Task: estimate the r2SCAN+rVV10 result for MgGaAlTe<sub>3</sub>Se (No. 1).
Answer: isochoric specific heat at 298 K 0.280 J/(g K)

Task: estimate the r2SCAN+U result for ScGeMoO<sub>6</sub> (No. 102) (at T = 600 K).
Answer: lattice thermal conductivity (a) 5.6 W/(m K), lattice thermal conductivity (b) 5.6 W/(m K) and lattice thermal conductivity (c) 5.5 W/(m K)

Q: What does r²SCAN give for calcium titanium silicate (No. 15) (at T = 300 K)?
A: The lattice thermal conductivity (a) is 3.5 W/(m K), the lattice thermal conductivity (b) is 3.3 W/(m K) and the lattice thermal conductivity (c) is 3.6 W/(m K).
Experimentally, CaTiSiO5 (titanite, P21/c) has a thermal conductivity of 2.34 W/(m K) (293 K) and a thermal conductivity of 2.3 W/(m K) (298 K, average of literature measurements, mostly 20-35 C).

Q: What does r2SCAN+U give for holmium orthoferrite perovskite?
A: The rms displacement at 298 K (Ho, a) is 0.061 Å, the rms displacement at 298 K (Ho, b) is 0.072 Å, the rms displacement at 298 K (Ho, c) is 0.068 Å, the rms displacement at 298 K (Fe, a) is 0.063 Å, the rms displacement at 298 K (Fe, b) is 0.061 Å and the rms displacement at 298 K (Fe, c) is 0.063 Å.